At the LDA level, Sc2FeCoRh2 (No. 12) (remark: doubtful: it includes the strain energy of another functional's geometry) shows a mixing energy relative to ScFeRh and ScCoRh in the Imma structure of -3.709 meV/atom.